Simulation summary

Task: estimate the HSE06 hybrid DFT result for Sc<sub>Sn</sub> in rutile tin dioxide (charge +1, spin 1, about C2v symmetry, nucleus: Sn with 6 O at 2.04 to 2.09 Å, 4.81 Å from the atom with the most spin, mean of 4 alike) (remark: the isotropic part lacks core polarization).
Answer: isotropic ¹¹⁹Sn hyperfine coupling a 8.16 MHz and axial ¹¹⁹Sn hyperfine coupling b (A∥ = a + 2b) -0.40 MHz